| Compound | Symmetry | System | observed | Method | Calculated E_gap [eV] |
|---|---|---|---|---|---|
| wurtzite cadmium sulfide | - | ε_biax = +2% in the (0001) plane, all other strains zero | unstrained CdS (wurtzite, P63mc): band gap 2.42 eV (at Γ) | HSE06@PBE | 2.02 |
| Ni2GaAl | P4/mmm | +2% biaxial strain in the (110) plane, other dimensions held | - | LDA | 0.00 |
| Zn2SSe | Ima2 | - | - | PBE+D3 | 1.43 |
| MgO | P42/mnm | +2% uniaxial strain along [001] | unstrained MgO (Fm-3m): band gap 7.6 eV | PBE0@PBE | 5.74 |